First-principles data

underdense amorphous InGaZnO₄ of density 4.75 g/cm³, Ga atom (bonded to 4 O at 1.81 to 1.88 Å), quenched sample no. 2, free of defects / HSE06 on r2SCAN geometries (remark: such values missed their lab check; a learned potential made the glass) / ⁷¹Ga quadrupolar coupling constant C_Q: -18.5 MHz